We ran r2SCAN+rVV10 on a free-standing (011) film of 5 cation layers cut from antipolar orthorhombic (Pbca) ZrO2 (indexed on a 10.1 × 5.3 × 5.1 Å cell, bare) (remark: not checked against measurements) and found that its average Bader charge per cation in cation layer 1 from each surface, both sides averaged is 2.59 e, its average Bader charge per cation in cation layer 2 from each surface, both sides averaged is 2.65 e and its average Bader charge per cation in cation layer 3 from each surface, both sides averaged is 2.68 e.

When a freestanding anatase-phase (I41/amd) TiO₂ nanosheet with (001) faces and 2 cation layers (bare surfaces) is calculated with r2SCAN+rVV10 (remark: not checked against measurements), the average Bader charge per cation in cation layer 1 from each surface, both sides averaged is 2.26 e.

When an unsupported (001) nanosheet comprising 8 cationic layers of orthorhombic Pca21-Hf₀.₅Zr₀.₅O₂ (slab with 2 O replaced per side in a 26 Å² cell (2 F per replaced atom), c as the polar axis, Hf planes alternating with Zr planes, positive/negative faces defined as cut) is calculated with r2SCAN+rVV10 (remark: not checked against measurements; the film left that phase as it relaxed, and what it became depends on the search), the average Bader charge per cation in cation layer 1 from the P+ surface is 2.77 e, the average Bader charge per cation in cation layer 2 from the P+ surface is 2.66 e, the average Bader charge per cation in cation layer 3 from the P+ surface is 2.66 e, the average Bader charge per cation in cation layer 4 from the P+ surface is 2.66 e, the average Bader charge per cation in cation layer 5 from the P+ surface is 2.66 e and the average Bader charge per cation in cation layer 6 from the P+ surface is 2.66 e.

We ran r2SCAN+rVV10 on a free-standing (100) film of 6 cation layers cut from polar orthorhombic (Pca21) HfO2 (polar axis c, with 1 × (O replaced by NH) on each face per 25 Å² cell) (remark: not checked against measurements) and found that its average Bader charge per cation in cation layer 1 from each surface, both sides averaged is 2.54 e, its average Bader charge per cation in cation layer 2 from each surface, both sides averaged is 2.66 e and its average Bader charge per cation in cation layer 3 from each surface, both sides averaged is 2.66 e.